tetragonal ordered Sn0.25Si0.75 (P-4m2), [100] axis strained by -2.4%, remaining dimensions unchanged
functional: PET-OMat-S (machine-learned potential)
elastic strain energy: 5.882 meV per atom
stress along the uniaxial loading direction (positive for tension): -3.349 GPa

tetragonal NbZrHf2N4 (I-4m2)
functional: DFT-PBEsol
calculated band-gap energy: 0.00 eV